Calculated properties

r2SCAN ΔSCF on r2SCAN+rVV10 geometries predicts that an N atom (in a molecule with no bond to the surface; bonded to 2 C and Zr; one of 4 alike) of intact adsorbed Zr(NEtMe)4 on α-cristobalite SiO2(101) surface with 4.9 single silanol groups per nm² (coverage 0.61 × 10¹⁴ cm⁻²) (remark: not checked against measurements; at best metastable, as a reacted form is lower) has a N 1s core-level shift (CLS) referenced to N bonded to 2 C and Zr in a free Zr(NMeEt)4 molecule of 0.28 eV, an initial-state part of the N 1s shift (relative to N bonded to 2 C and Zr in gaseous Zr(NEtMe)4) of 0.75 eV and a final-state (screening) part of the N 1s shift (relative to N bonded to 2 C and Zr in gaseous Zr(NEtMe)4) of -0.47 eV.

DD-PBE0 on HSE06 geometries gives Si on Al's site next to Zr on Al's site in α-Al2O3 (R-3c) (charge +1, spin 1/2, about C1 symmetry, nucleus: Al with 6 O at 1.84 to 1.98 Å, 3.57 Å from the atom with the most spin) (remark: this charge is never the stable one) a spin density integrated over the atom's Voronoi cell of 0.002 electrons.

HISS predicts that interstitial H in amorphous In-Ga oxide (In:Ga = 1:5) (180-atom sample no. 8, Fermi level at the conduction band minimum, against ½H2) (remark: a learned potential made the glass; not checked against measurements) has a formation energy at the energetically preferred site for net charge -1, taking only the hydride form for the -1 state of 0.01 eV.

transition-state theory on PBEsol with r2SCAN+rVV10's prefactor predicts that a single titanium adatom at the B-type step edge, with its triangular microfacet, on silver (111) (remark: the same calculation in r2SCAN+rVV10 missed its lab check on barriers; the adatom is metastable, as it's lower once it enters or rearranges the surface) has a step-edge diffusion hop rate per path along the lower side of the step at 25 °C of 5.2e+07 s⁻¹, a step-edge diffusion hop rate per path along the lower side of the step at 100 °C of 4.5e+08 s⁻¹, a step-edge diffusion hop rate per path along the lower side of the step at 250 °C of 5.3e+09 s⁻¹ and a step-edge diffusion hop rate per path along the lower side of the step at 400 °C of 2.1e+10 s⁻¹.

ωB97X-D3(BJ) predicts that the formation of WOCl3 and GeH3Cl from WOCl4 and GeH3 via gas-phase abstraction has a W–Cl bond distance (reacting bond, first reactant) of 2.28 angstrom, a BO_Mayer(W–Cl) of the reacting bond in reactant 1 of 1.10 and a Hirshfeld charge of W in the first reactant of 0.69 e.

DFT-PBEsol predicts that Ru_i in zinc-blende GaP (ground-state configuration along the migration path) (remark: not checked against measurements) has a relaxation volume ΔV_rel of the 0 charge state of 6.1 Å3.

r2SCAN with a full core hole predicts that the mean spectrum of 8 random O atoms in indium zinc oxide (amorphous, 2 In per 1 Zn) (sample 5, generated by quenching, no defect introduced, smeared by 1 eV, energy axis anchored to the peak position measured for ZnO) (remark: such values missed their lab check; a learned potential made the glass) has a X-ray absorption onset E_onset at the O K edge (0.25 Mb criterion) of 531.41 eV, an O K-edge absorption centroid position in the 528–548 eV window of 538.22 eV and an O K-edge absorption peak energy (single peak) of 533.4 eV.

DFT-r2SCAN predicts that an In atom (bonded to 5 O; 3.49 Å from the defect) at interstitial H (charge -1; as H on metal; nearest metals Ga at 1.7 Å, In at 2.1 Å, Ga at 2.5 Å, Ga at 3.1 Å and Ga at 3.4 Å) in indium gallium oxide (amorphous, 1 In per 2 Ga) (remark: not checked against measurements; a learned potential made the glass; usually not the lowest form at this charge; without the cell's charged background, about 0.2 eV higher per unit of positive charge; with the core hole its sign may differ) has an initial-state In 1s binding energy relative to the average for indium in the defect-free film of 0.04 eV and a defect-induced initial-state shift in the In 1s binding energy of the same atom of -0.02 eV.

ωB97M-V/SMD//B3LYP-D4 gives the oxidation of SiHF2-SiH3 (a cluster analogue of silicon) at its Si-Si linkage by H2O2 plus NH3 in aqueous media (microsolvated by 3 additional waters, 1 M etchant with its components preassociated, oxidation via a stepwise route) (remark: this method missed its lab check; the change with temperature is unreliable) an overall free-energy barrier ΔG‡ (80 °C, largest climb from the reactants or any earlier minimum) of 37.1 kJ/mol and a base-10 logarithm of the per-bond Eyring rate in s⁻¹ at 80 °C and a pre-associated etchant concentration of 1 mol L⁻¹ of 7.4.

RPBE//rev-vdW-DF2 predicts that the reaction HI* → H* + I* on Ir(111) precovered with 2.5 Me-amd per nm² (1.61 nm² cell, Me-amd: N,N'-dimethylacetamidinate) (remark: not checked against measurements) has an energy of reaction with all species adsorbed separately of -1.41 eV.

PBEsol (partly with r2SCAN force constants) + T-matrix gives In_Si in 3C-SiC (F-43m) (charge state -1) (remark: not checked against measurements; the defect's scattering is probably a little low; a charged defect's resonance can depend on the cell's size; from a small supercell, whose images affect the defect strongly) a first (lowest) phonon-scattering resonance frequency, from phase shifts, whether sharp or broad of 4.3 THz.

r2SCAN+rVV10 predicts that the reaction Al-O + H2O → Al-OH + H-O of one molecule with one Al-O bond in glassy LaAlO3 (at one 1.75 Å bond picked as typical, with the attacked Al bonded to 4 O, and the leaving O to 2 Al and 2 La at angles of 85°, 121° and 126° to the bond, at the transition state) (remark: a learned potential made the glass; other bonds change too) has an imaginary vibrational frequency with the remaining glass atoms frozen of 352 1/cm, an Al(attacked)–O(leaving) distance of 1.94 angstrom, an interatomic distance from the attacked Al center to the O of the reacting molecule of 2.01 angstrom, a d(O_molecule–H_transferred) of 1.66 angstrom and a separation between the departing oxygen and the hydrogen being transferred of 0.98 angstrom.

HSE06 on r2SCAN+rVV10 geometries predicts that tetragonal (P42/nmc) ZrO2 co-doped with 3.12 at.% Zn and 3.12 at.% Mo (cation basis) (fully relaxed Zr30ZnMoO64 supercell, one special quasi-random structure) (remark: not checked against measurements) has a calculated bandgap (counting any defect levels) of 3.60 eV.

DFT-r2SCAN gives C_i in m-ZrO2 (total magnetic moment 1 μB for q = -1 and 0 μB for q = -2, metastable configuration at q = -1) (remark: one charge is never the lowest (negative U); the host also self-traps holes; from an extrapolated curve; such barriers missed their lab check, and real ones can be far lower) a classical hole-capture energy barrier from the crossing of the configuration-coordinate curves, initial charge -2 of 0.70 eV.

r2SCAN+rVV10 gives C2H6 adsorbed on GaN(0001), with NH2 on three in four of the top Ga atoms and NH3 on the rest (coverage 0.95 per nm², intact) (remark: the slab has an unscreened polarization field) a closest-contact distance between adsorbate H and surface N atoms not bonded to each other of 2.75 angstrom, a largest Δr(C–H) upon adsorption of 0.002 angstrom and a largest change in C–C bond distance upon adsorption of 0.001 angstrom.

DFT-r2SCAN gives an excess Ag atom in non-crystalline LaAlO3 (q = -1 e, Fermi level in mid-gap, arithmetic mean over the global-minimum sites of the cells) (remark: not checked against measurements; a learned potential made the glass) an E_sol vs. bulk Ag of 3.31 eV and a solution energy relative to an isolated Ag atom of 0.44 eV.